DFT results

1. amorphous InGaZnO₄ quenched at 3 K/ps, Zn atom (bonded to 4 O; 3.24 Å from the defect) at an O vacancy holding one H (charge -1; as H on metal; the missing O was bonded to 2 In and 1 Ga; nearest metals Ga at 1.5 Å, In at 1.8 Å, In at 2.3 Å, Zn at 3.1 Å and Zn at 3.2 Å): LAK on r2SCAN geometries (remark: such values missed their lab check; a learned potential made the glass; it may ionize in a larger cell; metals trap two of the electrons, and in HSE06 such forms are almost never as stable as charge +1) C_Q (e²qQ/h) of ⁶⁷Zn -19.5 MHz
2. amorphous indium zinc oxide with an atomic In:Zn ratio of 1:3, Zn atom (with a share of the trapped electrons; neighbours O at 2.01, 2.01 and 2.12 Å; nearest metal Zn at 2.44 Å; 4.29 Å from the defect) at interstitial H (charge -1; as a hydroxyl; nearest metals Zn at 2.2 Å, Zn at 2.4 Å, Zn at 2.4 Å, In at 2.6 Å and Zn at 2.7 Å): LAK on r2SCAN geometries (remark: such values missed their lab check; a learned potential made the glass; it may ionize in a larger cell; metals trap two of the electrons, and in HSE06 such forms are almost never as stable as charge +1; includes a lasting rearrangement of the glass) C_Q (e²qQ/h) of ⁶⁷Zn -19.5 MHz, electric field gradient asymmetry parameter 0.21
3. amorphous indium zinc oxide with an atomic In:Zn ratio of 1:1, Zn atom (bonded to 4 O; 2.55 Å from the defect) at interstitial H (charge -1; as H on metal; nearest metals Zn at 1.7 Å, In at 1.9 Å, Zn at 2.5 Å, Zn at 3.2 Å and In at 3.3 Å): DFT (r2SCAN) (remark: such values missed their lab check; a learned potential made the glass; usually not the lowest form at this charge) C_Q (e²qQ/h) of ⁶⁷Zn -17.1 MHz, electric field gradient asymmetry parameter 0.62
4. amorphous In-Ga-Zn oxide (In:Ga:Zn = 1:1:4), Zn atom (bonded to 4 O; 2.79 Å from the defect) at interstitial H (charge -1; as H on metal; nearest metals Zn at 1.6 Å, Zn at 1.9 Å, Zn at 2.6 Å, Zn at 2.8 Å and Zn at 2.9 Å): LAK on r2SCAN geometries (remark: such values missed their lab check; a learned potential made the glass; usually not the lowest form at this charge; includes a lasting rearrangement of the glass; the sign means little, as η is near 1) C_Q (e²qQ/h) of ⁶⁷Zn -14.0 MHz
5. amorphous In-Ga-Zn oxide (In:Ga:Zn = 5:1:6), Zn atom (bonded to 4 O; 2.89 Å from the defect) at an O vacancy holding one H (charge -1; as H on metal; the missing O was bonded to 3 In; nearest metals In at 1.9 Å, In at 2.2 Å, In at 2.4 Å, In at 2.5 Å and Ga at 3.6 Å): HSE06 on r2SCAN geometries (remark: such values missed their lab check; a learned potential made the glass; it may ionize in a larger cell; metals trap two of the electrons, and in HSE06 such forms are almost never as stable as charge +1; includes a lasting rearrangement of the glass) C_Q (e²qQ/h) of ⁶⁷Zn -10.7 MHz
6. amorphous InGaZnO_x (In/Ga/Zn molar ratio 1/1/2), Zn atom (bonded to 5 O; to 4 O without the defect; 2.05 Å from the defect) at an O vacancy (charge +2; the missing O was bonded to 1 In and 3 Zn; nearest metals Zn at 2.0 Å, Zn at 2.0 Å, Zn at 2.3 Å, In at 2.4 Å and In at 3.3 Å): HSE06 on r2SCAN geometries (remark: such values missed their lab check; a learned potential made the glass; includes a lasting rearrangement of the glass; the sign means little, as η is near 1) C_Q (e²qQ/h) of ⁶⁷Zn -15.5 MHz
7. amorphous InGaZnO_x (In/Ga/Zn molar ratio 1/2/1), Zn atom (bonded to 5 O at 2.00 to 2.24 Å), pristine, quenched model 4: LAK on r2SCAN geometries (remark: such values missed their lab check; a learned potential made the glass) C_Q (e²qQ/h) of ⁶⁷Zn 22.5 MHz
8. amorphous InGaZnO_x (In/Ga/Zn molar ratio 1/3/6), Zn atom (bonded to 4 O; 3.11 Å from the defect) at interstitial H (charge +1; as a hydroxyl; nearest metals Zn at 2.5 Å, Zn at 2.5 Å, Zn at 2.5 Å, In at 2.6 Å and Zn at 3.1 Å): LAK on r2SCAN geometries (remark: such values missed their lab check; a learned potential made the glass) C_Q (e²qQ/h) of ⁶⁷Zn 23.1 MHz
9. amorphous InGaZnO_x (In/Ga/Zn molar ratio 2/1/3), Zn atom (bonded to 4 O at 1.92 to 2.07 Å) (the highest in coupling of 3 such), pristine, quenched model 2: DFT (r2SCAN) (remark: such values missed their lab check; a learned potential made the glass) C_Q (e²qQ/h) of ⁶⁷Zn 23.8 MHz, electric field gradient asymmetry parameter 0.36
10. amorphous In-Ga-Zn oxide (In:Ga:Zn = 3:1:2), Zn atom (bonded to 4 O at 1.88 to 2.10 Å), defect-free, quenched sample 6: r2SCAN with semicore states (remark: such values missed their lab check; a learned potential made the glass) C_Q (e²qQ/h) of ⁶⁷Zn -21.3 MHz
11. amorphous In-Ga-Zn oxide (In:Ga:Zn = 2:1:2), Zn atom (bonded to 5 O; 3.58 Å from the defect) at interstitial H (charge -1; as H on metal; nearest metals Zn at 1.6 Å, Zn at 1.7 Å, Ga at 2.8 Å, Zn at 3.3 Å and Ga at 3.3 Å): DFT (r2SCAN) (remark: such values missed their lab check; a learned potential made the glass; usually not the lowest form at this charge) C_Q (e²qQ/h) of ⁶⁷Zn -22.4 MHz, electric field gradient asymmetry parameter 0.56
12. amorphous indium zinc oxide with an atomic In:Zn ratio of 1:5, Zn atom (bonded to 4 O; 3.63 Å from the defect) at an O vacancy holding one H (charge +1; as H on metal; the missing O was bonded to 1 In and 4 Zn; nearest metals Zn at 1.8 Å, Zn at 2.2 Å, In at 2.2 Å, Zn at 2.6 Å and Zn at 2.7 Å): LAK on r2SCAN geometries (remark: such values missed their lab check; a learned potential made the glass) C_Q (e²qQ/h) of ⁶⁷Zn -19.5 MHz